First-principles data

crystal & space group & system & functional & result \\
\hline
Sn₃Pd₂Ca₂ & C2/m & - & r2SCAN & absorption of a small sphere in water (400 to 700 nm) 21 μm²/μm³; absorption of a small sphere in water (700 to 1350 nm) 6.5 μm²/μm³ \\
BiLaOTe₂ & P4/nmm & - & r²SCAN+rVV10 & distance to the next valence band 0.00 eV \\
PdTiZr & I4mm & - & r2SCAN & shear modulus 43.3 GPa; Young's modulus 117 GPa; Poisson ratio 0.36; density 7.55 g/cm³; hydrostatic bulk modulus 137 GPa; universal anisotropy index 2.5 \\
FeK₂P₂S₆ & P2₁/c & - & r2SCAN & largest spin moment within a sphere 3.48 μB; best other order less best altermagnet -6.9 meV per magnetic atom \\
IrRhCr₄ & F4̄3m & iridium-193 Mössbauer spectra & r2SCAN & isomer shift against Ir metal (Ir) 0.56 mm/s; quadrupole splitting (Ir) 0.00 mm/s \\
Ta₃Ag₂TeS₆ & Amm2 & - & r2SCAN & resistivity times mean free path along worst axis 53.3 ×10⁻¹⁶ Ω m² \\
hexagonal NiCoP & P6̄2m & - & r2SCAN & states at the Fermi level per eV per atom of its element (Co 3d) 0.40; states at the Fermi level per eV per atom of its element (Ni 3d) 0.26; states at the Fermi level per eV per atom of its element (P 3p) 0.11 \\
CuCs₂P & Cmcm & - & r²SCAN+rVV10 & elastic constant (C44) 19.7 GPa; elastic constant (C55) 5.6 GPa; elastic constant (C66) 1.0 GPa \\